DFT results

ordered KTa$_{0.5}$Nb$_{0.5}$O$_{3}$ (space group R3m) by PBEsol (remark: doubtful: it includes the strain energy of another functional's geometry) -> formation energy referenced to the R3m phases of KNbO$_{3}$ and KTaO$_{3}$ 3.904 meV per atom